rev-vdW-DF2 predicts that the surface reaction CH₂C_ads → CHC_ads + H_ads on single-crystal Rh(100) (remark: this method missed its lab check) has a forward barrier E_a,fwd, referenced to the adsorbed reactant of 0.50 eV.

harmonic transition-state theory on rev-vdW-DF2 gives the surface reaction IrF₆_ads → IrF₅_ads + F_ads on Ir(111) with 4.8 × 10¹⁴ cm⁻² of preadsorbed C₂H₅ (1.03 nm² cell) (remark: this method missed its lab check on clean surfaces' barriers; may be too fast, as any rise to the separated fragments isn't counted) a lg(k_fwd/s⁻¹) at 200 °C of 5.1, a lg(k_fwd/s⁻¹) at 300 °C of 6.4, a lg(k_fwd/s⁻¹) at 400 °C of 7.3 and a log10(s_r) at 300 °C, with s_r the reactive sticking coefficient without blocking by the layer of 0.0.

r2SCAN on HSE06 geometries predicts that a Hf dopant on an Al site complexed with a Mg dopant on an Al site (HfAl–MgAl) in theta-aluminium oxide (charge +1, spin 1/2, on the Al site with 6 O at a mean 1.93 Å and the Al site with 6 O at a mean 1.93 Å, about C1 symmetry, nucleus: Al with 4 O at 1.73 to 1.83 Å, 1.83 Å from the atom with the most spin) (remark: HSE06, which gave the structure, may spread the hole too far) has a ²⁷Al quadrupolar coupling constant of 8.51 MHz and a N↑ − N↓ in the atom's Voronoi cell of -0.005 electrons.

DLPNO-CCSD(T)/CBS//B3LYP-D4 plus ωB97M-V/SMD solvation predicts that the aqueous oxidation of the Si-H bond of SiH2(NH2)-H (a cluster model of hydrogen-rich nitride or polysilazane) by HO2⁻ (3 further explicit waters, etchant at 1 mol/L, multistep oxidation) (remark: this method missed its lab check; the change with temperature is unreliable; probably overstates the barrier, as another protonated group would leave first) has a per-bond log10 TST rate (rate in s⁻¹) for 1 M etchant at T = 80 °C of 3.8.

r2SCAN-D4/SMD//B3LYP-D4 gives Si–Ge oxidation by HO₂⁻(aq) in SiGe modeled as the Si(GeH₃)(OH)₂-GeH₃ cluster (1 further explicit water, etchant at 1 mol/L, multistep oxidation) (remark: this method missed its lab check; the change with temperature is unreliable; with so few waters the barrier may be far off; ωB97M-V's barriers for Ge and SiGe are far above those from measured etch rates) a per-bond log10 TST rate (rate in s⁻¹) for 1 M etchant at T = 80 °C of 8.2.

HSE predicts that the nitrogen vacancy with an added hydrogen atom near the interface of Al₂O₃ deposited on GaN(0001) (6.2 Å into the GaN from interface 2, the N face, (000-1), of GaN against Al2O3) (remark: one site in one model) has a spin-only total magnetic moment of the supercell, charge state 0 of 0.00 μ_B, a closest-neighbor bond length of the H atom, to Ga, charge state 0 of 1.659 Å and an IAO partial charge on H (charge state 0) of -0.18 e.

r2SCAN on r2SCAN+rVV10 geometries gives a C atom (bonded to 3 H and N; one of 6 alike) of intact adsorbed HfCp(NMe2)3 on adsorbate-free Pt (111) facet (coverage 0.94 per nm²) an atoms-in-molecules (AIM) charge on C in the ground state of 0.30 e, a Bader charge on core-ionised C, counting the hole's positive charge of -0.79 e and an adsorbate Bader electron gain in the core-hole state (overstates charge transfer) of 0.58.

ωB97X-D3(BJ) gives the transition structure for Ru(SiH₂ClO)ClF₄ formation by gas-phase addition of SiH₂Cl₂ to RuOF₄ (singlet path) (remark: spin-contaminated) an imaginary frequency ν‡ (absolute value) of 201 cm⁻¹, a sum of Hirshfeld charges on the atoms of the first reactant of -0.09 e and an absolute value of the total spin population summed over the first reactant's atoms of 0.01.

TASK on r2SCAN geometries predicts that the P63mc phase of ZnO incorporating 1.2×10²¹ P atoms per cm³ in place of 2.78% of its Zn atoms (periodic array of neutral dopants, at the undoped r2SCAN lattice, site symmetry m, no spin-orbit coupling) (remark: not checked against measurements; another form is close in energy, and other methods may prefer it; one dopant per cell can't show mixed charge states) has a free electrons per dopant of 1.

HSE06 on r2SCAN geometries gives R3m InGaZnO₄ with 11.1% of the Ga atoms replaced by Lu (1.4×10²¹ cm⁻³) (crystal with Ga and Zn in separate layers, periodic array of neutral dopants, at the undoped r2SCAN lattice, no spin-orbit coupling) (remark: this method missed its lab check) a calculated doped-minus-undoped band gap difference using the host-like band edges of 0.100 eV.

ωB97M-V//PBE0-D3(BJ) gives the gas-phase reaction Zr(OtBu)4 + HF → ZrF(OtBu)3 + tBuOH (remark: not checked against measurements; the saddle lies below the separated products; the reactants first form a complex; the barrier from the reactants' complex may be much higher) a ΔG‡ (298 K, 1 bar), one step, relative to separated reactants of 3 kJ mol⁻¹.

LC-ωPBE-D3(BJ)/SMD//B3LYP-D4 gives H₃O⁺-assisted cleavage of the Ti–N bond in TiF₃-NHTi(OH)₃ (a model cluster for the oxidized titanium nitride surface) by HF in water (3 further explicit waters, etchant at 1 mol/L, its parts already together, a path on which the metal first binds the new group) (remark: this method missed its lab check; the change with temperature is unreliable; the metal has fewer neighbors than in many solids, so may react far more easily than its film; the metal may hold too few waters; ωB97M-V's barriers on metals are below measured ones; forms with a further bridge, which can be much lower, were left out) a lg(k/s⁻¹) per bond from Eyring theory at 80 °C and c(preassociated etchant) = 1 mol/L of 5.4.

r²SCAN predicts that a Ga atom (with a share of the trapped electrons; neighbours O at 1.83, 1.86 and 1.94 Å; nearest metal Ga at 2.39 Å; 1.69 Å from the defect) at an O vacancy (charge 0; the missing O was bonded to 2 Ga and 1 Zn; nearest metals Ga at 1.7 Å, Ga at 1.7 Å, Zn at 2.8 Å, Ga at 3.2 Å and Ga at 3.3 Å) in amorphous mixed oxide of indium, gallium and zinc in the atomic proportions 1:3:2 (remark: such values missed their lab check; a learned potential made the glass; the sign means little, as η is near 1) has a ⁷¹Ga quadrupole coupling constant (C_Q) of 17.6 MHz and an asymmetry parameter η of the electric field gradient tensor of 0.94.

optB86b-vdW on r2SCAN geometries predicts that a Be dopant on an Al site (BeAl) in OsAl (Pm3̄m) (remark: not checked against measurements) has a Be impurity formation energy, referenced to bulk Be and bulk Al of 1.09 eV.

r2SCAN on r2SCAN+rVV10 geometries predicts that a C atom (bonded to 2 H, C and Al; C-C 1.54 Å, C-Al 2.01 Å) of intact adsorbed AlEt3 on amorphous HfO2 with 6.7 F per nm² (coverage 0.84 per nm²) (remark: one small patch, and a learned potential made the glass; the surface is metastable, as it has a lower form) has an atoms-in-molecules (AIM) charge on C in the ground state of -0.67 e, a Bader charge on core-ionised C, counting the hole's positive charge of -1.31 e and an adsorbate Bader electron gain in the core-hole state (overstates charge transfer) of 0.14.

r2SCAN+rVV10//rev-vdW-DF2 predicts that atomic chlorine on the aluminum/nickel-terminated (110) face of NiAl precovered with nickel at 22.4 atoms/nm² (0.94 nm² cell) (remark: the same calculation in rev-vdW-DF2 missed its lab check on clean surfaces; the surface itself rearranges; may include the slab's own magnetism; the layer rearranges into a lower form than its reference) has an E_ad (negative = bound) of -3.97 eV and a ΔE_ads relative to the clean surface (positive = weaker adsorption) of -0.52 eV.

TASK predicts that In on Hf's site near the interface of amorphous HfO2 on amorphous InGaZnO4 (1.5 Å into the amorphous HfO2 from interface 1, at a site bonded to 6 O) (remark: one site in one model; includes a wider rearrangement of the stack; involves a charge at which the stack's own anions bond to each other; not converged with the cell's size; the same calculation in HSE06 missed its lab check) has a +1/-1 trap level above the valence band edge of amorphous InGaZnO₄ of 0.52 eV.

PBE0-D3(BJ) on r2SCAN+rVV10 geometries gives the reaction Zn-O + H2 → Zn-H + H-O of one molecule with one Zn-O bond in amorphous phase of Zn₂SiO₄ (at one 1.87 Å bond picked as typical, with the attacked Zn bonded to 4 O, and the leaving O to 1 Si and 2 Zn at angles of 111° and 127° to the bond) (remark: the same calculation in r2SCAN+rVV10 missed its lab check on reaction energies; a learned potential made the glass; the search is unsure in glasses with a metal; reducing the cations instead may be far more favourable) a ΔE_r with respect to the isolated gas molecule and the empty glass host (exothermic if < 0) of 1.39 eV.

r2SCAN+rVV10 predicts that the band of the umbrella of CH3 bonded to N (3 modes per cell) at the reacting site after the step Si-H* + Hf(NEtMe)4 → Si-Hf(NEtMe)3* + HNEtMe on Si0.5Ge0.5(100)-(2×1), with one H on each dimer atom (1.2 nm² cell) (remark: one random arrangement of the alloy; the product may have lower forms) has an intensity-weighted band centre (harmonic) of 1437 cm⁻¹ and a harmonic frequency with H replaced by D of 1093 cm⁻¹.

r2SCAN with semicore states gives a Zn atom (bonded to 4 O at 1.94 to 2.07 Å) in gallium zinc oxide (amorphous, 1 Ga per 5 Zn) (defect-free, quenched sample 6) (remark: such values missed their lab check; a learned potential made the glass; the sign means little, as η is near 1) a ⁶⁷Zn NQCC (C_Q) of -16.5 MHz.

r2SCAN with a full core hole gives an O atom (of a hydroxyl; neighbours Zn at 2.03 Å (which has 5 O), Zn at 2.20 Å (4 O), In at 2.28 Å (5 O); H at 0.968 Å; 0.97 Å from the defect) at interstitial H (charge +1; as a hydroxyl; nearest metals Zn at 2.5 Å, Zn at 2.6 Å, In at 2.8 Å, In at 2.8 Å and In at 3.2 Å) in amorphous mixed oxide of indium, gallium and zinc in the atomic proportions 2:1:2 (1 eV broadening, energy scale calibrated to ZnO's measured peak) (remark: not checked against measurements; a learned potential made the glass; includes a lasting rearrangement of the glass) a X-ray absorption cross-section σ at O K-edge peak 1 of 3 of 1.13 Mb, an oxygen K-edge photoabsorption cross section at peak 2 of 3 of 0.92 Mb and a σ_peak (O K-edge XAS, peak 3 of 3) of 0.42 Mb.

BEEF-vdW + harmonic transition-state theory on rescaled rev-vdW-DF2 geometries and vibrations predicts that N out-diffusion at the W(100) surface (1.2 N atoms/nm², from its most stable site up to 2.15 Å deep to that on the surface) (remark: the same calculation in rev-vdW-DF2 missed its lab check) has a log₁₀ k (T = 200 °C, k in s⁻¹) of -7.9, a log₁₀ k (T = 300 °C, k in s⁻¹) of -4.3 and a log₁₀ k (T = 400 °C, k in s⁻¹) of -1.7.

ωB97M-V/SMD//B3LYP-D4 predicts that the SiCN cluster model Si(CH₃)₃-NHSiH₃ at the first transition state of its NH₃-facilitated Si–N hydrolysis in water (3 further explicit waters, etchant at 1 mol/L, associative path; at this point: Si-O forms) has a Si–N(leaving group) Wiberg bond index of 0.60, a net atomic charge of the silicon centre from intrinsic atomic orbitals of 1.45 e, a leaving N atom charge (IAO) of -1.15 e and a Wiberg bond order (WBO) of the forming silicon–oxygen bond of 0.22.

HSE06 on r2SCAN+rVV10 geometries predicts that W-site-doped 2H-WS₂ (P63/mmc) with an atomic ratio Os/(W + Os) of 4.17% (7.7×10²⁰ cm⁻³) (bulk layered crystal, periodic array of neutral dopants, at the undoped r2SCAN+rVV10 lattice, site symmetry mm2, no spin-orbit coupling) (remark: not checked against measurements) has a change in energy on doping of the lowest level arising from the conduction band edge splitting of -0.237 eV, a CB-edge spectral weight in the lowest split level of 14 %, an E(2nd-lowest split CBM level, doped) − E_CBM(undoped) of -0.158 eV, a spectral weight of the second-lowest CBM-derived level of 12 %, a 3rd-lowest CBM sublevel shift (doped minus undoped) of -0.026 eV and a percentage spectral weight of the third-lowest split CBM level of 39 %.

rev-vdW-DF2 gives an ordered monolayer of the carboxylic acid C7HF5O2 (R-COOH → RCOO* + H*, R = pentafluorophenyl, H* on a surface anion) on uncovered (110) surface of TiO₂ with the rutile structure (remark: not checked against measurements; sensitive to the slab's thickness; a small difference, which magnifies errors) a reaction energy per additional molecule as coverage goes from 2.09 to 2.61 nm⁻² (negative if favourable) of -1.9 eV and a reaction energy per additional molecule as coverage goes from 2.61 to 3.49 nm⁻² (negative if favourable) of -1.8 eV.

transition-state theory on rev-vdW-DF2//r2SCAN+rVV10 predicts that the reaction (O)2Zr(C5H5)(NMe2)* + H2O → (O)2Zr(C5H5)(OH)* + HNMe2 (co-reactant's ligand exchange; following O-H* + ZrCp(NMe2)3 → O-Zr(C5H5)(NMe2)2* + HNMe2 and then O-H* + O-Zr(C5H5)(NMe2)2* → (O)2Zr(C5H5)(NMe2)* + HNMe2; the grafted Zr is bonded to two O of the surface) on OH-terminated amorphous SiO₂ (4.1 OH nm⁻²) (1.45 nm² cell) (remark: r2SCAN+rVV10 missed its lab check on barriers; a higher saddle may lie on the way; one patch of a glass that a learned potential made; the reference surface relaxed to a lower form) has a log10 of the reaction rate per free site (s⁻¹) from the gas phase at 1 Torr and 100 °C of 2.6, a log10 of the reaction rate per free site (s⁻¹) from the gas phase at 1 Torr and 200 °C of 2.4, a log10 of the reaction rate per free site (s⁻¹) from the gas phase at 1 Torr and 300 °C of 2.3, a log10 of the reaction rate per free site (s⁻¹) from the gas phase at 1 Torr and 400 °C of 2.3, a log10 k for the surface reaction of the adsorbed reactant (k in s⁻¹, 100 °C) of 3.5 and a log10 k for the surface reaction of the adsorbed reactant (k in s⁻¹, 200 °C) of 5.0.

DD-r2SCAN gives a Sr dopant on a Zr site (SrZr) in baddeleyite (zirconium oxide) (net spin 0 μB at charge 0 and 1 μB at charge -1, in a metastable form at charge -1) (remark: one charge is never the lowest (negative U); one vibration describes it poorly; from an extrapolated curve; such values missed their lab check) a Huang–Rhys factor in charge state 0, starting from the geometry of charge state -1 of 41.

r2SCAN with half a core hole predicts that the mean spectrum of 8 random O atoms in amorphous In-Ga-Zn oxide (In:Ga:Zn = 5:1:3) (defect-free, quenched sample 5, 1 eV broadening, energy scale calibrated to ZnO's measured peak) (remark: not checked against measurements; a learned potential made the glass) has a σ_peak of the O K-edge absorption (single peak) of 0.95 Mb.

r2SCAN-D4/SMD//B3LYP-D4 gives Si–N bond cleavage by aqueous HF₂⁻ in the silicon nitride cluster model Si(NH₂)₃-NH₂ (1 further explicit water, etchant at 1 mol/L, an alternative to the lowest path found, associative path) (remark: this method missed its lab check; with so few waters the barrier may be far off; ωB97M-V's Si-N barriers are far below those from measured etch rates) a ΔG‡ at 25 °C (maximum rise in G from the reactants or any prior minimum) of 52.9 kJ mol⁻¹.

r2SCAN on r2SCAN+rVV10 geometries predicts that a C atom (in CH3Cl2Si; bonded to 3 H and Si) of reacted SiMeCl3 (split into CH3Cl2Si (on Si and Ti) and Cl (on Ti)) on bare C54-TiSi2(001) (coverage 0.64 per nm²) (remark: the thin slab distorts; the surface is metastable, as it has a lower form; other products may be lower; a charge-transfer final state, so the main line may lie higher) has a Bader charge on core-ionised C, counting the hole's positive charge of -1.40 e and an adsorbate Bader electron gain in the core-hole state (overstates charge transfer) of 0.52.

r²SCAN gives O on As's site next to Si on Ga's site in zinc-blende GaAs (F-43m) (charge +2, Cs symmetry, local vibrational mode: the highest of 4, shared by the defect's O and Si) a KE(defect O)/KE(mode) of 0.64, a KE(defect Si)/KE(mode) of 0.36 and an angle of the mode eigenvector to a ⟨111⟩ axis at the defect's oxygen atom of 14 °.

HSE06 ΔSCF on r2SCAN geometries gives an O atom (neighbours Ga at 1.84 Å (which has 4 O), Ga at 1.97 Å (5 O), Zn at 2.03 Å (5 O), In at 2.64 Å (5 O); 2.25 Å from the defect) at an O vacancy (charge +2; the missing O was bonded to 1 In and 2 Ga; nearest metals Ga at 2.0 Å, In at 2.6 Å, Zn at 2.8 Å, Ga at 2.8 Å and Ga at 3.2 Å) in a-InGaZnO₄ at a low density of 5.24 g/cm³ (remark: not checked against measurements; a learned potential made the glass; includes a lasting rearrangement of the glass; without the cell's charged background, about 0.2 eV higher per unit of positive charge) an O 1s core-level binding energy shift relative to the O average in the defect-free film of -0.17 eV.